We ran HSE06 on interstitial O near the interface in model 2 of a-SiO2 on a-InGaZnO4 (4.0 Å into the amorphous InGaZnO4 from interface 2, bonded to 2 In + 1 Zn at charge +2, bonded to 2 In + 1 Zn at charge -2) (remark: one site in one model; the defect moves or rebonds away from this site; this method missed its lab check; includes rebonding) and found that its E − EV of amorphous InGaZnO4 for the vertical +1 → 0 transition is 2.90 eV, its lattice relaxation energy following the vertical +1 → 0 transition is 1.71 eV and its ΔQ between the relaxed geometries of charge states +1 and 0 is 7.0 amu^½ Å.